First-principles data

At the rev-vdW-DF2 level, the band of the Al-N stretch of NH2 bonded to Al (mixed with the motion of the slab's own bonds; the lower in wavenumber of 2 such; 5 modes per cell) at the reacting site before the step N-H* + HfCl4 → N-HfCl3* + HCl on (NH2 + H)/AlN(10-10) at full coverage (one NH2 atop each surface Al, one H atop each surface N) (computational cell 0.9 nm² in area) shows a harmonic vibrational frequency (intensity-weighted average) of 691 cm-1.